ZnInGaO4 (IGZO) (space group R3m), Sn incorporated on the Ga sublattice, modeled as ordered, q = +1 defects at 1E20/cm³, no phonon scattering by electrons or holes / PBEsol (partly with r2SCAN force constants) + T-matrix and Boltzmann transport (remark: the same calculation in r2SCAN missed its lab check on dopants that give free carriers; the defect's scattering is probably a little low; the real, disordered material conducts heat much less well) / mean phonon-defect scattering rate at 0.5 THz (force-constant perturbation only): 0.0032 ns⁻¹ / mean phonon-defect scattering rate at 1 THz (force-constant perturbation only): 0.049 ns⁻¹ / mean phonon-defect scattering rate at 1.5 THz (force-constant perturbation only): 0.26 ns⁻¹ / mean phonon-defect scattering rate at 2 THz (force-constant perturbation only): 0.96 ns⁻¹ / mean phonon-defect scattering rate at 3 THz (force-constant perturbation only): 15 ns⁻¹ / mean phonon-defect scattering rate at 4 THz (force-constant perturbation only): 13 ns⁻¹
ZnO (zinc(II) oxide), Ru incorporated on the Zn sublattice, lowest-energy configuration for each charge state / DD-r2SCAN (remark: not checked against measurements) / trap level E_t − E_v (2+/+): 1.49 eV / pressure coefficient of ε(+2/+1) − E_V: -9 meV/GPa / pressure coefficient of the energy separation from the (+2/+1) level up to the CBM: 25 meV/GPa
Al2O3 (aluminium oxide), oxygen recoil atom, corundum phase, site bonded to 4 aluminum atoms, 190-atom box at 0 K, knock-on in the [-0.57 1 -0.43 -0.25] direction, 48° from head-on with a bonded neighbor, initial line of flight missing the oxygen atom 4.5 Å ahead by 1.1 Å / r2SCAN molecular dynamics / peak displacement of the struck atom (11.9 eV recoil): 1.24 angstrom / peak displacement of the struck atom (14.3 eV recoil): 1.40 angstrom / peak displacement of the struck atom (17.2 eV recoil): 1.58 angstrom / peak displacement of the struck atom (20.6 eV recoil): 1.81 angstrom / peak displacement of the struck atom (24.8 eV recoil): 2.20 angstrom / peak displacement of the struck atom (29.7 eV recoil): 3.33 angstrom
ligand substitution reaction [In(H2O)6]³⁺ + CH4N2S → [In(CH4N2S)(H2O)5]³⁺ + H2O in water, ligand, in any protonation state: thiourea / r2SCAN-D4/SMD//B3LYP-D4 with no outer waters (remark: the same calculation in ωB97M-V/SMD missed its lab check; the method's mean absolute error on like measurements is 8.8 log units) / log10 of the association constant at 25 °C: 2.2
dried amorphous SiO2 surface with strained, exposed Si and a free OH density of 1.4 nm⁻², I atom (in HfI4; bonded to Hf; one of 3 alike) of reacted HfI4 (inserted into a surface Si-O bond), adsorbed at a surface density of 0.69 × 10¹⁴ per cm² / r2SCAN on r2SCAN+rVV10 geometries (remark: one small patch, and a learned potential made the glass; the surface is metastable, as it has a lower form; other products may be lower) / net Bader charge of the iodine atom in the ground state: -0.50 e / final-state partial charge on I from Bader analysis, including the charge of the core hole: 0.14 e / Bader electron gain ΔN of the adsorbate in response to core ionization (overestimates the transferred charge): 0.13 / peak-to-peak variation of the initial-state iodine 3d5/2 shift among like atoms: 0.21 eV
formation of [Fe(C2H6O2)(H2O)4]³⁺ from [Fe(H2O)6]³⁺ and C2H6O2 in aqueous solution with release of 2 H2O, ligand, in any protonation state: ethylene glycol / LC-ωPBE-D3(BJ)/SMD//B3LYP-D4 with no outer waters (remark: the same calculation in ωB97M-V/SMD missed its lab check; the method's mean absolute error on like measurements is 8.8 log units) / log10 of the association constant at 25 °C: 1.4
4H-carborundum, Fe incorporated on the Si sublattice, 4H polytype, charge +2, spin 1, on the hexagonal site of Si, about C3v symmetry, nucleus: Si with 4 C at 1.87 to 1.93 Å, 3.11 Å from the atom with the most spin, mean of 3 alike / HSE06 hybrid DFT (remark: may be spin-contaminated; the isotropic part lacks core polarization) / weakest principal silicon-29 hyperfine coupling: -8.09 MHz / median-magnitude eigenvalue of A(²⁹Si): -8.87 MHz / largest-magnitude principal value of the ²⁹Si hyperfine tensor: -12.0 MHz
pair of neutral N and Co atoms in vacuum, lowest electronic state found, unrestricted calculation / scalar-relativistic LDA (remark: unlike r2SCAN's) / 2M_S at R = 1.2 Å: 0.00 / 2M_S at R = 1.3 Å: 0.00 / 2M_S at R = 1.4 Å: 0.00